DFT results

According to r2SCAN+rVV10, PrPd2Sn4 (401) (#63) has an E_vac − EF of 4.1 eV.
At the r2SCAN meta-GGA level, Sr2Rh2Cu15 (10-11) (#166) shows an E_vac − EF of 3.3 eV.
At the r2SCAN meta-GGA level, Li2SrAg2 (110) (#123) shows an E_vac − EF of 3.0 eV.
According to r2SCAN meta-GGA, MnNi3Ga (151) (#65) has an E_vac − EF of 4.8 eV.
According to r2SCAN meta-GGA, Pa3Ru7P4 (100) (#12) has an E_vac − EF of 3.8 eV.
According to r2SCAN meta-GGA, the (001) surface of Zr2Te3 (C2/m) has an E_vac − EF of 3.6 eV.
At the r2SCAN+rVV10 level, the (100) surface of BaRhPb (C2/m) shows an E_vac − EF of 3.0 eV.
At the r2SCAN meta-GGA level, CaNi5Si2 (102) (#139) (no spin) shows an E_vac − EF of 3.9 eV.
At the r2SCAN meta-GGA level, the (121) surface of La4GaTe3 (P2/c) shows an E_vac − EF of 3.0 eV.
According to r2SCAN+rVV10, the (001) surface of Ni3Bi2Se2 (C2/m) (no spin) has an E_vac − EF of 4.5 eV.
At the r2SCAN meta-GGA level, Sc2PtGe (11-2) (#11) shows an E_vac − EF of 4.0 eV.
At the r2SCAN meta-GGA level, MAX-phase V2GaN (10-12) shows an E_vac − EF of 3.8 eV.